DFT results

VRh2 in I4/mmm; r2SCAN meta-GGA; elastic tensor component C13 207.4 GPa; elastic tensor component C33 363.6 GPa; elastic tensor component C44 125.5 GPa; Poisson's ratio from the Hill-averaged bulk and shear moduli 0.335; polycrystalline longitudinal elastic wave velocity v_l 5.968 km s⁻¹; v_t (polycrystal) 2.971 km s⁻¹